DFT results

r²SCAN+rVV10 predicts that La5Sb4S (I4/m) has an ε2 at 3 eV excluding the intraband (Drude) term of 9.9 and an ε2 at 5 eV excluding the intraband (Drude) term of 8.2.
r²SCAN gives Ba2Pd2Cu (C2/c) a Ba 5d partial density of states at the Fermi level per eV per Ba atom of 0.46, a Pd 4d partial density of states at the Fermi level per eV per Pd atom of 0.11 and a Cu 3d partial density of states at the Fermi level per eV per Cu atom of 0.064.
r²SCAN predicts that CePu4Co3 (P4/mbm) has a Ce 5d electron count per atom (filled states) of 2.6, an occupied Ce 5d band center relative to the Fermi level of -2.25 eV, a Ce 4f electron count per atom (filled states) of 1.1, an occupied Ce 4f band center relative to the Fermi level of -1.31 eV, a Pu 6d electron count per atom (filled states) of 2.4 and an occupied Pu 6d band center relative to the Fermi level of -2.12 eV.
r²SCAN gives NdRe4Si2 (Pnnm) a Nd 5d electron count per atom (filled states) of 2.3, an occupied Nd 5d band center relative to the Fermi level of -2.56 eV, a Re 5d electron count per atom (filled states) of 6.0, an occupied Re 5d band center relative to the Fermi level of -2.91 eV, a Si 3p electron count per atom (filled states) of 2.9 and an occupied Si 3p band center relative to the Fermi level of -3.63 eV.